The reaction [CH3O3S]* + Mo(CO)6 → [CH3O3S]Mo(CO)5* + CO at a full inhibitor layer of methanesulfonic acid (bound by MeSO3H + OH* → CH3SO3* + H2O; 3.4 per nm²) on a-SiO2 slab with 4.1 surface OH per nm² (cell footprint 1.45 nm², gas pressure set to 10 Pa) was studied in transition-state theory on rev-vdW-DF2//r2SCAN+rVV10 (remark: not checked against measurements; one patch of a glass that a learned potential made; the slab has a lower form; with estimated vibrations), where its log10 of the net rate per site in s⁻¹ at 150 °C, for this reaction in the absence of competing ones equals -13.0, its log10 of the net rate per site in s⁻¹ at 250 °C, for this reaction in the absence of competing ones equals -10.5 and its log10 of the net rate per site in s⁻¹ at 350 °C, for this reaction in the absence of competing ones equals -8.7.
Within transition-state theory on rev-vdW-DF2//r2SCAN+rVV10, the reaction N-H* + HfCl4 → N-HfCl3* + HCl at a full inhibitor layer of benzenethiol (bound by PhSH + NH2* → C6H5S* + NH3; 3.4 per nm²), less one molecule per cell, on a-Si3N4 slab terminated by NH2 (4.3 nm⁻²) and NH (4.3 nm⁻²) (cell footprint 1.16 nm², gas pressure set to 10 Pa) (remark: not checked against measurements; its edge-sharing tetrahedra may be unusually reactive; one patch of a glass that a learned potential made; the slab has a lower form; with estimated vibrations) is found to have a log10 of the net rate per site in s⁻¹ at 150 °C, for this reaction in the absence of competing ones of -5.8, a log10 of the net rate per site in s⁻¹ at 250 °C, for this reaction in the absence of competing ones of -5.0 and a log10 of the net rate per site in s⁻¹ at 350 °C, for this reaction in the absence of competing ones of -4.4.